We ran r²SCAN on orthorhombic MgCo₅Zn₇ in Imm2 (remark: metallic, and in good metals electrons carry most of the heat) and found that its bulk-to-shear modulus ratio is 2.54, its v_l is 4.90 km s⁻¹, its transverse sound velocity is 2.49 km s⁻¹, its mean sound velocity v_m is 2.79 km s⁻¹, its Debye temperature is 350 K and its glass limit of κ_lat is 0.97 W m⁻¹ K⁻¹.
When tetragonal Hf₂ZnIn in P4/mmm is calculated with r²SCAN, the mean ε2 over 800–2500 nm (interband only, no Drude term) is 29.
When orthorhombic ZrPd₈Al₂ in Immm is calculated with r²SCAN, the E_f is -0.7 eV atom⁻¹.
We ran r²SCAN on orthorhombic Ho₂Au in Pnma and found that its lightness (L*) is 78, its redness (a*) is -2, its b* (CIELAB color) is 7 and its colour coordinate C* (CIELAB) is 7.
When orthorhombic NaIn₂F₇ in Cmmm is calculated with r²SCAN, the absolute value of the nuclear quadrupole coupling constant of indium is 41.1 MHz and the highest pure quadrupole resonance frequency of indium is 6.31 MHz.
When monoclinic Tl₄ZnCl₆ in Cc is calculated with r2SCAN+rVV10, the ⟨V_Bader⟩(Tl) is 30.8 Å3, the ⟨V_Bader⟩(Zn) is 11.6 Å3 and the ⟨V_Bader⟩(Cl) is 30.0 Å3.
When Sc4IrPt2Zn in R-3m is calculated with r²SCAN, the E_f is -1.1 eV atom⁻¹.
We ran r²SCAN on Sr3GaAlSn2 in Imm2 and found that its total DOS at the Fermi energy calculated with SOC is 0.28 per eV per atom.
We ran r2SCAN+U on monoclinic CaEu₂Cu₂O₆ in C2/c and found that its interband part of Im ε(ω) at a photon energy of 3 eV is 2.1 and its interband part of Im ε(ω) at a photon energy of 5 eV is 1.7.
We ran HSE on KTl2Ni2F7 in I4/mmm and found that its largest sphere-integrated Ni moment magnitude is 1.74 Bohr magnetons.
When triclinic MoHC₂O₃Cl₆ in P1̄ is calculated with r2SCAN+U+rVV10, the per-atom electron population of the occupied Mo(4d) states is 3.8, the barycentre of the filled part of the Mo 4d band referenced to the valence band edge E_v is -3.80 eV, the per-atom electron population of the occupied H(1s) states is 0.3, the barycentre of the filled part of the H 1s band referenced to the valence band edge E_v is -7.53 eV, the per-atom electron population of the occupied C(2p) states is 1.7 and the barycentre of the filled part of the C 2p band referenced to the valence band edge E_v is -6.09 eV.
When monoclinic TlCu(SeO₄)(OH) in P2₁/m is calculated with r2SCAN shifted to the HSE06 gap, the n(589 nm) at 28° from the a axis is 1.84, the refractive index at 589 nm at 33° to the c axis is 1.88 and the real part of the refractive index for E ∥ b at 589 nm is 1.92.
We ran r2SCAN + spin-orbit coupling on rhombohedral NaTlIn₂Br₈ in R32 and found that its energy separation of the spin-split valence bands is 80 meV, its spin-splitting parameter α of the valence band is 0.36 eV Å, its conduction band spin-splitting energy is 0.00 meV and its SOC-induced spin-splitting parameter α (conduction band) is 0.06 eV Å.
We ran HSE on C8H24Cl2CuN4O8 in P-1 and found that its largest sphere-integrated Cu moment magnitude is 0.67 Bohr magnetons.
When hexagonal BaAg₃Au₂ in P6/mmm is calculated with r²SCAN, the computed bandgap energy is 0.0 eV.
We ran r2SCAN shifted to the HSE06 gap on orthorhombic K₂ZnPb in Cmcm and found that its computed E_onset − E_g is 0.35 eV, its photon energy at which the direct absorption coefficient reaches 10 μm⁻¹ is 1.58 eV, its direct optical absorption coefficient α at λ = 589 nm is 59 per μm and its photovoltaic efficiency limit of a 0.5 μm film from direct optical transitions is 10.1 %.
When hexagonal HfTiSbAs in P6₃mc is calculated with r²SCAN, the DOS at the Fermi level is 0.32 per eV per atom.
We ran r2SCAN+rVV10 on monoclinic Tl₅BiSe₄ in C2/m and found that its average electron effective mass is 0.25 m_e.
We ran r2SCAN+rVV10 on trigonal InGaTeSe in P3m1 and found that its C11 is 69.6 GPa, its C12 is 18.6 GPa, its C13 is 13.7 GPa, its C33 is 27.2 GPa, its C44 is 10.2 GPa and its C14 is 5.7 GPa.
When tetragonal SrRhZn₂Ga in P4/mmm is calculated with r²SCAN, the per-atom electron population of the occupied Rh(4d) states is 8.7, the rhodium 4d band centre (filled states only, Fermi level at zero) is -3.11 eV, the per-atom electron population of the occupied Zn(3d) states is 10, the zinc 3d band centre (filled states only, Fermi level at zero) is -7.40 eV, the per-atom electron population of the occupied Ga(4s) states is 1.5 and the gallium 4s band centre (filled states only, Fermi level at zero) is -6.53 eV.
We ran r²SCAN on tetragonal Cu₂NiPS₄ in I4̄ and found that its magnetic moment is 0.0 μ_B/atom.
When Ba2Gd2Co4O11 in P2/m is calculated with r2SCAN+U, the volume is 12 Å^3/atom.
We ran r2SCAN+rVV10 on monoclinic Sn₆AsSe₃S₂ in C2/m and found that its C11 is 97.0 GPa, its C12 is 33.8 GPa, its C13 is 50.5 GPa, its C22 is 84.7 GPa, its C23 is 44.9 GPa and its C33 is 82.4 GPa.
When monoclinic NaAgZn₂F₆ in C2/c is calculated with r²SCAN, the ⟨V_Bader⟩(Na) is 7.7 Å3, the ⟨V_Bader⟩(Ag) is 19.6 Å3, the ⟨V_Bader⟩(Zn) is 9.8 Å3 and the ⟨V_Bader⟩(F) is 14.1 Å3.